First-principles data

NaY3SiS7 in P63, neutral interstitial Na, 24-atom cell
functional: HLE17
net μ_spin per cell: 1.007 Bohr magnetons
maximum atom-resolved spin moment: 0.393 Bohr magnetons

Ca4Pd2Au in R-3m, neutral Pd vacancy defect, 28-atom cell
functional: DFT-r2SCAN
average displacement of first-nearest-neighbor atoms away from the defect site: 0.081 Å
maximum change in position of a host atom: 0.219 Å

Fe8Co2Si in C2/m, (100)-oriented surface, 20.6 Å film
functional: DFT-HSE06
average DOS within approximately ±0.2 eV of the Fermi level: 0.297 states/eV per atom
spin polarisation in the vicinity of the Fermi level: -18.74 %
maximum atom-resolved spin moment: 3.213 Bohr magnetons

TiNbFe4 in F-43m, Os atom occupying a Fe lattice site, 1 in 16
functional: DFT-PBEsol
average DOS within approximately ±0.4 eV of the Fermi level: 1.292 states/eV per atom
spin polarisation in the vicinity of the Fermi level: -9.13 %
net μ_spin per cell: 12.2 Bohr magnetons
maximum atom-resolved spin moment: 1.126 Bohr magnetons

CoGe2 in C2/m, (100)-oriented surface, 3.6 Å film
functional: SOGGA
remark: doubtful: it includes the strain energy of another functional's geometry
surface energy: 1.38 J/m2

Pt4CuAg3Bi8 in P-3m1
functional: PET-MAD-S 1.6 (machine-learned potential)
arithmetic mean of the Voigt and Reuss shear moduli: 22.20 GPa
Hill-averaged Young's modulus: 60.37 GPa
elastic stiffness coefficient c11: 101.6 GPa
elastic stiffness coefficient c12: 58.91 GPa
elastic stiffness coefficient c13: 48.67 GPa
elastic stiffness coefficient c33: 129.5 GPa

Ag2HgSnSe2Te2 in C2, Au substituting for Ag, 1 in 8
functional: DFT-r2SCAN
substitutional energy: 0.39 eV

RbVP2S7 in C2, neutral interstitial P, 33-atom cell
functional: DFT-HSE06
calculated largest gap near EF: 1.982 eV
calculated gap between the highest occupied and lowest unoccupied levels: 1.982 eV
net μ_spin per cell: 5 Bohr magnetons
maximum atom-resolved spin moment: 1.835 Bohr magnetons

Sc2Ir3Rh3B4 in P2/m, Pt atom occupying an Ir lattice site (site 1 of 2), 1 in 6
functional: DFT-r2SCAN
average DOS within approximately ±0.4 eV of the Fermi level: 0.360 states/eV per atom

Sc3ZrO in Cm
functional: DFT-PBEsol
volume per atom: 18.5 Å³ per atom

ScInTe3 in Cmc21, 2D sheet, 2 layers
functional: HSE03
electron affinity χ: 4.45 eV

ScNb2B4 in Immm, (010) surface, 5.0 Å film
functional: r2SCAN+rVV10
surface energy: 4.11 J/m2

rhombohedral BiAlO3 in R3c, Ir atom occupying a Bi lattice site, 25% Ir
functional: DFT-HSE06
calculated largest gap near EF: 3.382 eV
calculated gap between the highest occupied and lowest unoccupied levels: 3.382 eV

Zr2Ga in P63/mmc, neutral Zr vacancy (14-fold site), 36-atom cell, Ga-rich
functional: PET-OMat-S (machine-learned potential)
formation enthalpy: 0.50 eV

CdSnZnO3 in P21/m
functional: DFT-PBEsol
remark: without LO-TO splitting
top zone-centre optical mode: 545 cm⁻¹

LiCuIn4P2S4 in Pmn21
functional: DFT-PBEsol
volume per atom: 22.7 Å³ per atom